Simulation summary

CoN in F-43m, (331) surface, ending in half a plane of Co over half a plane of N and Co and, on the other side, ending in half a plane of N over half a plane of Co and N
functional: DFT-r2SCAN
avg. surface energy γ$_s$: 1.51 J m-2
half the trace of the mean surface stress tensor (tensile positive): 1.8 N/m

Gd$_{0.25}$Y$_{1.75}$Ti$_2$O$_7$ in Fd$\bar{3}$m, randomly substituted solid solution
functional: DFT-r2SCAN
mixing enthalpy: 0.0 meV atom⁻¹
regular-solution interaction parameter: 0.002 eV per shared site
net spin magnetic moment per atom: 0.00 μ_B/atom
ρ: 5.18 g/cc
relative excess volume V^E/V$_{Vegard}$: 0.0 %

full-Heusler LiRhGa$_2$, (1 1 1) face, top layer a half-occupied layer of Li, then Ga
functional: DFT-r2SCAN
change in distance of the outermost Li atoms from the slab midplane on relaxation: 0.05 Å

SrCaSi in Pnma, (0 0 1) face, top layer Sr, then Si
functional: DFT-r2SCAN
theoretical surface electronic gap: 0.48 eV

AgAuF$_4$ (silver tetrafluoroaurate) in I4/mcm, (0 0 1) face, top layer a half-occupied layer of Au, then 2 F, from the bulk band edges
functional: DFT-HSE06
electron affinity (EA): 5.91 eV

ordered CdSiAs$_{0.5}$P$_{1.5}$ in C2, Si monovacancy
functional: r²SCAN with HSE06 band edges
remark: further charges may be stable
unpaired-spin count for q = +2: 0.00
unpaired-spin count for q = +1: 1
unpaired-spin count for q = 0: 0.00
unpaired-spin count for q = -2: 0.00
unpaired-spin count for q = -3: 1
unpaired-spin count for q = -4: 0.00

LaY3O6 in Ia-3, neutral La vacancy, La-rich
functional: DFT-r2SCAN
ΔE$_f$: 13.72 eV

Zn2Ge2AsP3 in C2, Ge on Zn's site
functional: r²SCAN with HSE06 band edges
ZPL for capture of a valence-band hole (initial charge state +1): 1.01 eV
reorganization energy for hole capture by the q = +1 defect: 0.27 eV
average vibrational quantum for hole capture by a center of charge +1: 31 meV
lower bound on the HR factor for hole capture at charge +1: 8.6
classical NMP hole-capture barrier (initial charge state +1): 0.51 eV
peak emission energy E$_{em}$ for hole capture at charge +1 (if radiative): 0.74 eV

Nb$_3$Si$_2$ in P4/mbm, neutral Si monovacancy, μ_Si at the Si-rich limit
functional: DFT-r2SCAN
defect formation energy (no ionic relaxation): 2.50 eV
ΔM$_{tot}$: 0.0 Bohr magnetons

FeSi$_4$P$_4$ in P1, (0 1 0) face, top layer Si, then P and, on the other side, top layer P, then Si
functional: DFT-r2SCAN
avg. surface energy γ$_s$: 1.56 J m-2
half the trace of the mean surface stress tensor (tensile positive): 3.1 N/m

Ba2CuF6 in Cmce
functional: DFT-r2SCAN
formation energy from the elements: -3.43 eV atom⁻¹

Rb$_4$Mg$_3$H$_{10}$ in Cmce, (0 1 0) face, top layer RbH, then Mg, from the bulk band edges
functional: DFT-HSE06
ionization energy: 4.10 eV

Cu$_2$ZrTe$_3$ in C2/m, I substitutional on Te, 4i site at (0.42, 0, 0.64), under the growth conditions most favorable for the defect
functional: r²SCAN+rVV10 with HSE06 band edges
defect formation energy at mid-gap: 0.96 eV

scheelite-type barium tungsten oxide in I4$_1$/a, W monovacancy
functional: r²SCAN with HSE06 band edges
unpaired-spin count for q = -6: 0.00

SrAu$_4$Al$_8$Si in P4mm, (1 0 3) face, top layer Al, then Al and Au
functional: DFT-r2SCAN
work function φ: 3.90 eV

HfS$_2$ (hafnium(IV) sulfide) in Fd$\bar{3}$m, F substitutional on S, under the most favorable growth conditions for the defect
functional: r²SCAN with HSE06 band edges
defect formation energy at mid-gap: -0.25 eV